- ZrW₂MoN₂(110) slab in P4mm, 6.4 Å film: r2SCAN+rVV10 surface energy 2.3 J/m2
- La₄RhIn(001) slab in C2/c, 5.6 Å film: r2SCAN meta-GGA surface energy 0.8 J/m2
- TaPd₂Cu(100) slab in I4/mmm, 3.8 Å film: PET-OMAD-S (machine-learned potential) surface energy 2.2 J/m2
- ZnGeO3 in Pnma, (001) surface, 10.0 Å film: rigid-ion Morse (force field) surface energy 1.9 J/m2
- PtCu₄(101) slab in I4/mmm, 10.8 Å film: r2SCAN meta-GGA (remark: doubtful: the cells may differ in a second way, such as a distortion that only some of them made, so their differences needn't come from the stated change) surface energy 1.9 J/m2
- Ba₃Sr(11-20) slab in P-6m2, 8.6 Å film: rev-vdW-DF2 (remark: doubtful: it includes the strain energy of another functional's geometry) surface energy 0.4 J/m2
- RhCo2Al4 in R-3m, (10-11) surface, 10.4 Å film: HSE12 (remark: doubtful: it includes the strain energy of another functional's geometry) surface energy 0.7 J/m2
- CdCN₂(10-10) slab in R-3m, 5.1 Å film: HSE06 hybrid DFT (remark: doubtful: it includes the strain energy of another functional's geometry) surface energy 0.9 J/m2